Computed values

Hf2ZrNbO8 (Pmm2), +1.2% uniaxial strain along [001] by MACE-MPA-0 (machine-learned potential) -> average volume per atom 11.4 A^3/atom
MnFePtNi₉ (P4mm) by DFT-PBE -> average volume per atom 11.6 A^3/atom